Computed values

Compound, Space group, System, Method, Remark, Energy relative to the R-3m structure [meV/atom]
GeSb2Te4, "R3m, rhombohedral", -, optB88-vdW, doubtful: it includes the strain energy of another functional's geometry, -109.8
titanium sulfide (TiS), "P63mc, hexagonal", -, PBE, doubtful: it includes the strain energy of another functional's geometry, 347.4
gallium phosphide (GaP), -, -, PBE, -, -133.0
Mg3ZnO4, Cmmm, -, r²SCAN, -, -2.01
sodium cobalt oxide (NaCoO2), "Pmmn, orthorhombic", -, vdW-DF-cx, doubtful: it includes the strain energy of another functional's geometry, 157.9
In, C2/m, -, r²SCAN, doubtful: it includes the strain energy of another functional's geometry, 4.52
magnesium oxide (MgO), -, -, WC, doubtful: it includes the strain energy of another functional's geometry, -59.62
Pb2SSe, "P4/mmm, tetragonal", -, SevenNet-l3i5 (machine-learned potential), -, 6.58
zinc-blende SiGe, "F-43m, cubic", -, AM05, doubtful: it includes the strain energy of another functional's geometry, 4.74
4H-SiC, "P63mc, hexagonal", -, rev-vdW-DF2, -, -751.8
hafnium niobium oxide (HfNbO4), "Cmmm, orthorhombic", -, PBEsol, doubtful: it includes the strain energy of another functional's geometry, -39.91
4H-GeC, -, started as P63mc (form 1), LDA, -, -100.4
L12 Ni3Fe, -, -, MEAM (force field), -, -84.59
calcium germanide (CaGe2), "P-3m1, trigonal", -, PBE+D3(BJ), doubtful: it includes the strain energy of another functional's geometry, 10.19
titanium zirconium oxide (TiZrO4), "Cmmm, orthorhombic", -, rigid-ion Morse (force field), -, -347.4
2H-Ag, -, started as hcp, EAM (force field), -, 0.13
CdCl2, P-3m1, -, PBE+D3(BJ), -, 0.15
indium gallium nitride (InGaN2), "I-42d, tetragonal", -, r²SCAN+D3(BJ)-ATM+SOC, doubtful: it includes the strain energy of another functional's geometry, -337.1
tetragonal LaOF, -, -, r²SCAN, doubtful: it includes the strain energy of another functional's geometry, 2.27
LiGaO2, P4/mmm, -, PBEsol, -, 175.4
sodium bismuth sulfide (NaBiS2), "P4/mmm, tetragonal", -, vdW-DF-cx, -, 103.1
bcc Sb, -, -, r²SCAN+D4, doubtful, 292.4
In2PAs, "R3m, rhombohedral", -, r²SCAN, doubtful: it includes the strain energy of another functional's geometry, -254.5
hafnium zirconium oxide (HfZrO4), "P21/c, monoclinic", -, PBE, -, -44.79